| formula | space group | system | theory | CH4 adsorption energy ΔE_ads in the molecular state from r2SCAN [eV] |
|---|---|---|---|---|
| La4Ag3Ga | P4/mmm | (104) facet | r2SCAN | -0.16 |
| CsTeSe3 | P2_1/c | (10-2) facet | r2SCAN | -0.09 |
| Ag2CrO2 | P-3m1 | (01-11) facet | r2SCAN | -0.14 |
| Ca2Ga2O5 | Ima2 | (010) facet | r2SCAN | -0.24 |
| HoRuGe | Pnma | (101) facet | r2SCAN | -0.25 |
| Ca9Ge5 | P63/m | (0001) surface | r2SCAN | -0.14 |
| Fe7Ni2 | P-3m1 | (01-13) facet | r2SCAN | -0.05 |
| PrAuAl2 | R-3m | (0001) surface | r2SCAN | -0.23 |